Simulation summary

[DFT-r2SCAN] GaIn₃P₃As [No. 8], -1.2% biaxial strain in the (001) plane: volume = 25 Å³/atom
[DFT-r2SCAN] Cu₃Ni [No. 65]: volume = 11 Å³/atom
[DFT-PBEsol] InZnSc₂ [No. 123]: volume = 20 Å³/atom
[BEEF-vdW] SnSi₅ [No. 119], at 4.5 GPa: volume = 22 Å³/atom
[B3LYP+SOC] Ge₅Si₃ [No. 8], -2% biaxial strain in the (010) plane: volume = 22 Å³/atom
[DFT-HSE06] Pb6CdSTe6 [R3m], +0.75% biaxial strain in the (0001) plane: volume = 33 Å³/atom
[HISS] HfCrN [P4/nmm]: volume = 12 Å³/atom
[AM05] Zn₂Cd₃S₄Se [No. 160], -1.5% uniaxial strain along [11-20]: volume = 23 Å³/atom
[DFT-r2SCAN] TiAgCuFr₂S₄ [No. 21]: volume = 27 Å³/atom
[HISS] Al₃Cu₂Tb [No. 191]: volume = 17 Å³/atom
[Stillinger-Weber (force field)] Hg₂Cd₃Se₅ [No. 160], +0.5% biaxial strain in the (10-10) plane: volume = 28 Å³/atom
[DFT-PBEsol] BaMgPH [P63mc], -2% biaxial strain in the (0001) plane: volume = 22 Å³/atom
[DFT-PBEsol] chalcopyrite magnesium silicon arsenide, -3% biaxial strain in the (001) plane: volume = 23 Å³/atom
[r²SCAN-L] GaPt₂Ca₂ [No. 12]: volume = 21 Å³/atom
[DFT-PBEsol] YTlTe₂ [No. 160]: volume = 33 Å³/atom
[SevenNet-0+D3(BJ) (machine-learned potential)] ZnTiO3 [Cmc21], -1.5% uniaxial strain along [010]: volume = 11 Å³/atom